{"compound": "cubic intermetallic ScSn3", "space_group": "Pm-3m", "method": "DFT-r2SCAN", "mean imaginary relative permittivity ε″ due to interband transitions in the 800–2500 nm range": 50.8, "⟨σ_abs⟩/V over the 700–1350 nm band for a small sphere in H₂O [μm² per μm³]": 2.6, "⟨σ_abs⟩/V over the 400–700 nm band for a small sphere in H₂O [μm² per μm³]": 10.2}
{"compound": "ternary skutterudite Ge3Ir2S3", "space_group": "R-3", "method": "DFT-r2SCAN", "net spin moment [μB per atom]": 0.0}
{"compound": "tetragonal cadmium beryllium telluride CdBeTe2", "space_group": "I-42d", "method": "DFT-HSE06", "computed band-gap energy [eV]": 2.7}
{"compound": "sinhalite (MgAlBO4)", "method": "an optimally tuned hybrid", "computed band-gap energy [eV]": 10.2}
{"compound": "YMg3Ga2", "space_group": "Immm", "method": "phonons alone in r²SCAN, at 300 K", "electron MFP at 300 K (r²SCAN, incl. SOC correction if any) [nm]": 5.6, "electron-phonon resistivity ρe-ph at T = 300 K [micro-ohm cm]": 79.41}
{"compound": "tetragonal Cu3AsSe4", "space_group": "I-42m", "method": "isotropic Eliashberg theory in r²SCAN", "isotropic Migdal–Eliashberg critical temperature [K]": 0.0}
{"compound": "tetragonal barium neodymium gallium oxide BaNdGaO4", "space_group": "I4mm", "method": "DFT-r2SCAN", "rigidity modulus [GPa]": 71, "Young's modulus [GPa]": 183}
{"compound": "(111)-oriented tetragonal calcium copper phosphide CaCu4P2 surface", "space_group": "P4_2/mnm", "method": "DFT-r2SCAN", "γ_surf [J m⁻²]": 1.0}
{"compound": "monoclinic scandium niobium oxide ScNb2O6", "space_group": "P2_1/c", "method": "r²SCAN+rVV10", "remark": "the magnetic order is undecided", "maximum local magnetic moment [Bohr magnetons]": 0.21, "magnetization [T]": 0.10, "unsigned degree of spin polarisation at EF [%]": 65, "energy change from FM to the most stable non-FM ordering [meV per magnetic atom]": 2}
{"compound": "CuAu-ordered InAlAs2", "space_group": "P-4m2", "method": "r²SCAN's bands fitted to HSE06's (with spin-orbit coupling)", "bandgap of the input band structure (HSE06 with SOC) [eV]": 1.43}
{"compound": "monoclinic nickel oxide Ni5O6", "space_group": "C2/m", "method": "DFT-r2SCAN", "rigidity modulus [GPa]": 86, "Young's modulus [GPa]": 220}
{"compound": "orthorhombic intermetallic ScNiGa3", "space_group": "Pnma", "method": "DFT-r2SCAN", "net spin moment [μB per atom]": 0.0}
{"compound": "tetragonal potassium sodium vanadium oxide KNa2VO4", "space_group": "I-42m", "method": "DFT-HSE06", "HSE06 maximum zone-center phonon frequency without the non-analytical term correction [cm^-1]": 859, "HSE06 integrated intensity of the strongest infrared band [km/mol per formula unit]": 2024, "ΣI_IR/V (all modes, HSE06) [km/mol per Å³]": 31.09, "HSE06 intensity of the strongest IR band as a share of the total IR intensity [%]": 53, "frequency ω of the mode with the highest IR intensity at the HSE06 level [cm^-1]": 808}
{"compound": "CoAl2", "space_group": "Fd-3m", "method": "DFT-r2SCAN", "net spin moment [μB per atom]": 0.0}
{"compound": "rhombohedral scandium zirconium nitride Sc3Zr5N8", "space_group": "R-3m", "method": "DFT-r2SCAN", "ρ [g/cm3]": 6.19, "decomposition energy ΔEd (compound minus competing phases) [meV atom⁻¹]": 7, "E_coh per atom [eV per atom]": 6.99, "electronic density of states at the Fermi level N(EF) [per eV per atom]": 0.24}
{"compound": "orthorhombic Gd2(CN2)NBr", "space_group": "Cmmm", "method": "r²SCAN with the gap of HSE06, with independent particles", "imaginary refractive index k of the film at 248 nm": 0.71, "film n at 248 nm": 2.71}
{"compound": "tetragonal magnesium zinc selenide MgZn3Se4", "space_group": "I-42m", "method": "HSEsol", "high-frequency dielectric constant": 5.63, "frequency of the lowest-lying optic mode at the zone centre [cm^-1]": 73, "highest zone-centre phonon wavenumber with the longitudinal-optical (LO) correction [cm^-1]": 318}
{"compound": "(131)-oriented monoclinic calcium erbium telluride Ca2Er3Te6 surface", "space_group": "C2/m", "method": "r²SCAN+rVV10", "work function [eV]": 3.2}
{"compound": "cubic intermetallic Ti2VPd", "space_group": "Fm-3m", "method": "DFT-r2SCAN", "volume [A^3/atom]": 15}
{"compound": "CuHg2AlSe4", "space_group": "I-4", "system": "(101) surface", "method": "r²SCAN+rVV10", "remark": "may be polar", "γ_surf [J m⁻²]": 0.5}
{"compound": "tetragonal rubidium strontium niobium oxide RbSrNb2O6", "space_group": "P4/mmm", "method": "r²SCAN+rVV10, for the best-conducting or the mean polarisation", "first plasmon energy Ep (best-conducting or mean polarisation) [eV]": 1.79}
{"compound": "orthorhombic Al4SiC4", "space_group": "Pnma", "method": "DFT-r2SCAN", "κ_lat along the a axis at 300 K from the phonon Boltzmann equation in r2SCAN [W/m·K]": 18.28, "b-axis lattice thermal conductivity at 300 K from the Boltzmann transport equation with r2SCAN [W/m·K]": 20.40, "κL,c(300 K) from DFT (r2SCAN) + phonon BTE [W/m·K]": 16.13, "Λ50 at 300 K (phonon BTE, r2SCAN) [nm]": 73.1, "direction-averaged phonon thermal conductivity of the isotopically pure crystal at 300 K from the Boltzmann transport equation with r2SCAN [W/m·K]": 18.39, "4-phonon to total scattering rate ratio for heat-carrying modes (phonon BTE, r2SCAN, 300 K) [%]": 4.8}
{"compound": "hexagonal zirconium niobium boride ZrNbB4", "space_group": "P6/mmm", "method": "linear response in r²SCAN", "electron-phonon coupling strength": 0.37}
{"compound": "orthorhombic intermetallic HfTaRe", "space_group": "Imma", "method": "r²SCAN, from the optical spectrum", "plasma frequency of the Drude term [eV]": 4.25}